Simulation summary

| compound | symmetry | system | functional | remark | result | lab value |
|---|---|---|---|---|---|---|
| InTi₂N | #160 | oxygen substituting for nitrogen (O_N), 1 in every 7 substituted | BEEF-vdW | doubtful: it includes the strain energy of another functional's geometry | substitution energy E_sub -1.18 eV | - |
| Ga₂S₂Te | #109 | arsenic substituting for tellurium (As_Te), 1 in every 6 substituted | r2SCAN+rVV10 | - | total magnetic moment per cell 1 μB; maximum local spin moment 0.445 μB | - |
| AuPt₃La₄ | #25 | neutral lanthanum monovacancy (V_La) (next to 7 Pt), 32-atom supercell, referenced to the pure elements | r²SCAN | - | formation energy 3.11 eV | - |
| ordered Sn₀.₃Si₀.₇ | #44 | neutral silicon monovacancy (V_Si) (site 1 of 7), 30-atom supercell, Sn-rich conditions | r²SCAN | - | formation energy 3.55 eV | - |
| ordered Zr₀.₇₅Ti₀.₂₅As | #156 | neutral zirconium monovacancy (V_Zr) (site 2 of 3), 32-atom supercell, referenced to the pure elements | r2SCAN+D3(BJ) | doubtful | formation energy 3.18 eV | - |
| In₃AlScYTe₆ | #5 | - | PET-OMAD-S (machine-learned potential) | - | atomic volume 29.6 Å3/atom | - |
| GeSiC | #119 | - | HSE06 | doubtful: it includes the strain energy of another functional's geometry | formation enthalpy 0.37 eV atom⁻¹ | - |
| GeC | P2/m | sheet, 3 layers | LDA | - | work function 4.62 eV | - |
| CN | #58 | boron substituting for carbon (B_C), 1 in every 16 substituted | r²SCAN | - | substitution energy E_sub -1.94 eV | - |
| VMoS₄ | - | iodine substituting for sulfur (I_S) (next to 2 Mo and 1 V) in a sheet, 1 in every 24 substituted | r2SCAN+SOC | doubtful | work function 5.71 eV | - |
| ZnSe | Pmmn | - | HSE06 | - | calculated electronic band gap 2.42 eV | ZnSe (F-43m): band gap = 2.58 eV (298 K) |
| Cu2CdGeSTe3 | Cm | (010) surface, 8.4 Å film | HSE06 | - | CBM depth below vacuum 3.99 eV | - |
| VBa₂O₄ (001) | #139 | d_slab = 19.9 Å | PBEsol+U+SOC | - | magnetization M 0.14 Bohr magnetons per atom | - |
| ThCr2Si2-type Co₂LaP₂ | - | - | r2SCAN+rVV10 | doubtful: the average over energy may be far from the value at the Fermi level itself, and can even change the other way | spin polarisation in the vicinity of the Fermi level 26.36 % | - |
| Au₂SbTe (112̄0) | #166 | d_slab = 4.0 Å | LDA | - | work function 4.66 eV | - |
| barium metatantalate | #162 | - | LDA | - | atomic volume 15.0 Å3/atom | - |
| MnHf₃Sc₃Se₂ | #189 | - | HSEsol | - | average DOS within approximately ±0.4 eV of the Fermi level 0.740 states/eV per atom | - |
| ordered Mg₀.₂₅Zn₀.₇₅S | #8 | mercury substituting for zinc (Hg_Zn) (site 1 of 3), 1 in every 12 substituted | vdW-DF3-opt2 | - | substitution energy E_sub 1.52 eV | - |
| Ni₃YSi₂ | #194 | lanthanum substituting for yttrium (La_Y), La doping level: 25% | HSE06 | - | average DOS within approximately ±0.4 eV of the Fermi level 0.406 states/eV per atom | - |
| Ti₃Zr₂Ge₄ (100) | #14 | d_slab = 13.0 Å | r2SCAN+SOC | - | work function 4.78 eV | - |
| Y2NO | R-3m | C substituting for N, 1 in 7 | r²SCAN | - | average DOS within approximately ±0.4 eV of the Fermi level 0.238 states/eV per atom | - |
| InAl3As3Sb | R3m | neutral In interstitial, 32-atom cell, from the pure elements | HSE06 | doubtful: it includes the strain energy of another functional's geometry | formation energy 3.44 eV | - |
| SnFeRuZr (110) | #216 | d_slab = 11.1 Å | HSE06 | - | magnetization M 0.43 Bohr magnetons per atom | - |
| FeSn2 | I4/mcm | Na substituting for Fe, 1 in 8 | HISS | not the ground state | average DOS within approximately ±0.4 eV of the Fermi level 0.327 states/eV per atom; spin polarisation in the vicinity of the Fermi level -3.14 %; total magnetic moment per cell 18.25 μB; maximum local spin moment 3.187 μB | - |